{"formula": "IrPdGe", "sg": "P4/nmm, #129", "case": "(100) slab, 5.8 Å thick layer", "xc": "PBE", "DOS within ~0.2 eV of EF [states/eV per atom]": 0.788}
{"formula": "NiAl", "case": "(11-20)-oriented film, film thickness ~8 Å, {110}-oriented with respect to the parent cubic axes, In in place of the outermost Al", "xc": "r2SCAN", "DOS within ~0.2 eV of EF [states/eV per atom]": 0.682}
{"formula": "delta-HfN", "case": "(001) slab, 9.1 Å thick layer", "xc": "PBE", "DOS within ~0.2 eV of EF [states/eV per atom]": 0.456}
{"formula": "Au2InGa2", "sg": "P63/mmc", "case": "(0001) surface, 6.4 Å film", "xc": "LDA", "DOS within ~0.2 eV of EF [states/eV per atom]": 0.346}
{"formula": "Pd4Se", "sg": "P-421c", "xc": "r2SCAN", "DOS within ~0.2 eV of EF [states/eV per atom]": 0.454}
{"formula": "rock-salt LuSe", "sg": "Fm-3m, #225", "case": "(110) slab, 4.0 Å thick layer", "xc": "PBE", "DOS within ~0.2 eV of EF [states/eV per atom]": 1.018}
{"formula": "hcp Ni", "experimental value": "Ni (fcc, Fm-3m): ordered moment 0.6 μB (for Ni, 0 K, neutron diffraction)", "xc": "PBE", "DOS within ~0.2 eV of EF [states/eV per atom]": 2.088, "electron spin polarization in an energy window around EF [%]": -83.39, "maximum spin magnetic moment on a single atom [Bohr magnetons]": 0.620}
{"formula": "AgCrSeTe", "sg": "R3m, #160", "case": "(11-20) slab, 8.6 Å thick layer", "xc": "PBEsol", "DOS within ~0.2 eV of EF [states/eV per atom]": 0.443, "electron spin polarization in an energy window around EF [%]": 97.37, "maximum spin magnetic moment on a single atom [Bohr magnetons]": 3.082}
{"formula": "In2GaTe3", "sg": "Immm, #71", "case": "(100) slab, 6.5 Å thick layer", "xc": "PBE", "DOS within ~0.2 eV of EF [states/eV per atom]": 0.539}
{"formula": "ordered PtGe0.5Si0.5", "case": "(100)-oriented film, thickness ≈ 8 Å, indexed as {110} in the underlying tetragonal cell, Ta substituted for the outermost Ge", "xc": "PW91", "DOS within ~0.2 eV of EF [states/eV per atom]": 0.457}
{"formula": "HfTi2N3", "sg": "I4/mmm, #139", "case": "(110) slab, 6.5 Å thick layer", "xc": "PBE", "DOS within ~0.2 eV of EF [states/eV per atom]": 0.373}
{"formula": "ordered TiSTe0.25Se0.75", "sg": "P3m1, #156", "case": "atomically thin sheet, 3 layers thick", "xc": "PBE+D3(BJ)", "DOS within ~0.2 eV of EF [states/eV per atom]": 0.273}
{"formula": "CrB-type YSi", "case": "(100) slab, 6.4 Å thick layer", "xc": "PBE", "DOS within ~0.2 eV of EF [states/eV per atom]": 0.986}
{"formula": "Si4CGe3", "sg": "Cm", "xc": "r²SCAN+D3(BJ)-ATM", "DOS within ~0.2 eV of EF [states/eV per atom]": 0.059}
{"formula": "InN", "case": "(110)-oriented film, ~8 Å thick", "xc": "PBE", "DOS within ~0.2 eV of EF [states/eV per atom]": 0.232}
{"formula": "NiZnAl2", "sg": "P21/m, #11", "xc": "PBE", "DOS within ~0.2 eV of EF [states/eV per atom]": 0.320}